Simulation summary

Pd8Si2S [C2/m, no. 12] by MACE-MPA-0 (machine-learned potential) (remark: doubtful: it relaxed to a cell whose proportions differ from the given one's by over 8%) -> B0 132 GPa
ZrNbMoIr [F-43m, no. 216] by vdW-DF3-opt2 -> B0 218 GPa
Pb8S3Se3Te2 [Pm, no. 6], neutral vacant Se site (site 1 of 3), 32-atom cell by r2SCAN+rVV10 -> total spin magnetic moment of the cell 0.000 μB, maximum site-projected spin moment 0.000 μB
Ba2SrGa [P4/mmm, no. 123], Rb dopant on a Ba site, 1 in 16 by r2SCAN+SOC -> N(E) within ~0.4 eV of EF 0.959 states/eV per atom
MnTe2 [P-3m1, no. 164], sheet, 3 layers by HSE06 hybrid DFT -> computed band gap 0.0 eV
GaPbIO6 [P312, no. 149], (11-20) facet, 10.3 Å film by HSEsol -> electron affinity 4.6 eV
PbO2 [Pnma, no. 62], Hf dopant on a Pb site, 1 in 8 by MS0 (remark: doubtful: the average over energy may be far from the value at the Fermi level itself, and can even change the other way) -> N(E) within ~0.4 eV of EF 0.373 states/eV per atom
FeGa2Al6 [P-62m, no. 189], (10-10) facet, 18.2 Å film by r2SCAN meta-GGA -> mean nearest-neighbour distance 2.514 Å, height difference between the highest and lowest nuclei in the film 16.59 Å, minimum interatomic distance 2.424 Å